First-principles data

crystal	space group	case	method	remark	result
Ga5AlAs3Sb3	Cm, monoclinic	neutral fluorine at an interstitial site (F_i), supercell size: 36 atoms, reference: pure elements	PET-MAD-S 1.6+D3(BJ) (machine-learned potential)	-	formation energy -2.9 eV
V2S3	R-3c, rhombohedral	(11-20)-oriented surface, d_slab = 11.2 Å	DFT-r2SCAN	doubtful: the cells may be in different spin or electronic states, so their differences needn't come from the stated change	mean distance to the nearest neighbour 2.310 Å; distance between the film's outermost nuclei 11.39 Å; shortest distance between two atoms 2.261 Å
AlMg2SbO6	R3, rhombohedral	-	DFT-PBEsol	-	elastic constant C33 312.7 GPa; elastic constant C44 107.4 GPa; highest zone-centre vibration of the computed cell 718.8 cm⁻¹; Poisson's ratio (Hill average) 0.257; longitudinal speed of sound in a polycrystal 8.255 km/s; transverse speed of sound in a polycrystal 4.721 km/s
CaYAuSn	F-43m, cubic	(1 1 0)-oriented surface, d_slab = 7.8 Å	DFT-HSE06	-	calculated band gap 0.0 eV
AgCuAl6	Fm-3m, cubic	neutral oxygen at an interstitial site (O_i), supercell size: 32 atoms	DFT-PBEsol	-	density of states within about 0.4 eV of the Fermi level 0.353 states/eV per atom
AuAsTe	P21/c, monoclinic	(1 1 0)-oriented surface, d_slab = 8.4 Å	DFT-r2SCAN	-	ionization potential 4.9 eV
InGa2Sn	P4/nmm	(101) surface, 4.1 Å film	DFT-PBEsol	-	work function 4.3 eV
Ti2W2N3	I4/mmm, tetragonal	substitutional carbon impurity at the nitrogen site (CN) (next to 4 Ti and 2 W), 1 in every 15 substituted	DFT-r2SCAN	-	substitution energy 1.2 eV